DFT results

TiVO4 (P21/m), (010) surface, 11.0 Å film by HISS => ionization potential 7.37 eV
TiRuRhZn(110) (P4mm), 6.5 Å thin film by hybrid DFT (HSE06) => workfunction 4.60 eV
BN (F-43m), Pt incorporated on the B sublattice (PtB), 1 of 27 replaced by mBEEF => total spin moment ms of the cell 3.002 μB
TaRuAu (I4mm), Ga incorporated on the Au sublattice (GaAu), 1 of 9 replaced by DFT (r2SCAN) => ΔE_sub -0.61 eV
In3GaP2Sb2 (P1), Si substituting for Ga, 1 in 4 by DFT-PBEsol => ΔE_sub 0.99 eV
chalcopyrite MgSnSb2 by DFT-PBEsol => electron band mass 0.04 m0
YSc3Te8 (C2) by DFT (r2SCAN) => density ρ 6.056 g/cm³, mean distance to the closest neighbouring atom 2.931 angstrom, lattice parameter a 7.184 angstrom, b lattice parameter 14.03 angstrom, c 7.274 angstrom, angle β between the conventional lattice vectors a and c 111.4 deg
TiCu3S4 (P-43m), Se incorporated on the S sublattice (SeS), 1 of 16 replaced by SOGGA => D(E) averaged from about 0.4 eV below to about 0.4 eV above EF 0.683 states/eV per atom
TaCo2Al5 (I4/mmm), neutral Ta vacancy (VTa), pure-element reservoirs, 40-atom supercell by DFT-PBEsol => E_form 1.44 eV
Zr2Nb2C3 (R3m), neutral native C interstitial (C_i), pure-element reservoirs, 28-atom supercell by PET-OMat-S (machine-learned potential) => E_form -2.01 eV
HfPd9Zn2 (P4/mmm), Cu substituting for Pd (site 3 of 4), 1 in 18 by r2SCAN+rVV10 => ΔE_sub -0.04 eV
B1 ScS, Gd incorporated on the Sc sublattice (GdSc), 1 of 16 replaced by hybrid DFT (HSE06) => D(E) averaged from about 0.4 eV below to about 0.4 eV above EF 0.440 states/eV per atom, electron spin polarization in an energy window around EF -0.66 %, total spin moment ms of the cell 6.911 μB, largest local magnetic moment (spin contribution) 7.075 μB